| formula | symmetry | method | remark | energy relative to the composition-weighted average of MgY2NiAg and MgY2NiCu in their Cmmm forms [meV atom⁻¹] |
|---|---|---|---|---|
| Mg2Y4Ni2CuAg | Amm2 | r2SCAN | doubtful: it includes the strain energy of another functional's geometry | 3.011 |